Computed values

1. SiGe in P21, 4 + 4 superlattice: r2SCAN median optical transition energy 2.874 eV
2. CuAgSc2S4 in P2221, 2 + 2 superlattice: PBEsol median optical transition energy 3.914 eV
3. monoclinic Al$_2$SeSCl$_2$ in Pm: r2SCAN+D3(BJ) median optical transition energy 8.096 eV
4. tetragonal AlSb in P4$_2$/mnm: r2SCAN median optical transition energy 3.916 eV
5. SnGeSe4 in I-4, 1 + 1 superlattice: r2SCAN median optical transition energy 4.917 eV
6. orthorhombic Mg$_4$CaBaSb$_4$ in Cmmm, superlattice period 1 + 1: r2SCAN median optical transition energy 3.334 eV
7. tetragonal perovskite NbKO$_3$: HSE06+BSE median optical transition energy 6.252 eV
8. orthorhombic PbSeS in P2$_1$2$_1$2, superlattice period 2 + 2: LDA median optical transition energy 2.666 eV
9. Ba2CPNBr2 in Cm: PBEsol median optical transition energy 6.409 eV
10. Mg3ZnSe2S2 in Pm, 2 + 2 superlattice: r2SCAN median optical transition energy 6.960 eV
11. monoclinic KRbO$_2$ in C2/m, superlattice period 2 + 2: r2SCAN median optical transition energy 10.11 eV
12. tetragonal CuRbC$_2$ in P4$_2$/mmc: MS-PBEl median optical transition energy 4.683 eV
13. monoclinic CdCaP in C2/m: r2SCAN median optical transition energy 3.561 eV
14. cubic ZnMg$_3$Se$_4$ in P-43m: GW (G₀W₀@PBEsol) median optical transition energy 7.237 eV
15. hexagonal InKO$_2$ in P6$_3$/mmc: HSE06+BSE median optical transition energy 7.653 eV
16. monoclinic Ag$_2$Tl$_2$SeS in P2$_1$/m, superlattice period 2 + 2: M06-2X median optical transition energy 6.764 eV
17. monoclinic Cd$_3$S$_2$Se in Cc: HSE06 median optical transition energy 6.481 eV
18. tetragonal GaPO$_4$ in I-4: HSE06 median optical transition energy 14.69 eV
19. trigonal PbSrH$_2$O$_2$ClBr in P3m1, superlattice period 2 + 2: r2SCAN median optical transition energy 7.902 eV
20. MgVIrZn in F-43m: r2SCAN median optical transition energy 1.295 eV
21. monoclinic Y$_2$C$_3$N$_6$ in C2/m: mBEEF median optical transition energy 7.488 eV
22. Cs2LaScCd2S6 in C2/m, 1 + 1 superlattice: r2SCAN median optical transition energy 6.119 eV
23. orthorhombic GaScN$_2$ in Pmc2$_1$: HSE06+BSE median optical transition energy 6.102 eV
24. LaAgO3 in Ama2: TASK median optical transition energy 4.097 eV